Calculated properties

sulvanite-type Cu₃NbTe₄
functional: r2SCAN with spin-orbit coupling
valley splitting of the valence edge in r2SCAN: 0.000 meV

CuPSSi (space group Pmn2₁)
functional: DFT (r2SCAN)
volume: 17.7 Å³/atom